Calculations on LiCu2VSeS3 in Cm with DFT (LDA) (remark: doubtful) yield an average electron effective mass of 2.45 mₑ.

With DFT-PBEsol, we obtain for Au<sub>2</sub>S<sub>2</sub>Se<sub>2</sub>SiZn in C2, no. 5 (with the lattice vectors of Ag<sub>2</sub>ZnSiSe<sub>2</sub>S<sub>2</sub>) (remark: without LO-TO splitting) a highest optical phonon frequency at Γ of 470 cm^-1.

Calculations on ordered BaSn<sub>0.5</sub>Ge<sub>0.5</sub> in Amm2, no. 38 with PBEsol+D3(BJ) yield an enthalpy of formation of -0.73 eV/atom.

Calculations on MoSi2-type Ti2Pd in I4/mmm (-2.25% uniaxial strain along [100]) with PBEsol+SOC yield an electronic DOS in a window of about ±0.2 eV centered on the Fermi energy of 0.699 states/eV per atom and a ⟨v<sub>F</sub>⟩ of 3.757 10⁵ m/s.

Calculations on Cd<sub>2</sub>HgSeTe<sub>2</sub> in P3m1, no. 156 with HSE12 yield a calculated band gap E<sub>g</sub> of 0.95 eV.

With DFT-HSE06, we obtain for Ba4CuZn in P4/mmm a bulk modulus of 14 GPa.

Calculations on Cu3Au-type Ni<sub>3</sub>Pt with HSEsol (remark: doubtful: the run may have ended in a false, metastable or unconverged electronic or spin state) yield a V/N of 12.0 Å3/atom.

Calculations on Cs2LiAlCl6 in Fm-3m, cubic with GW (G0W0@HSE06) yield a calculated lowest direct band-gap energy E<sub>dir</sub> of 7.082 eV.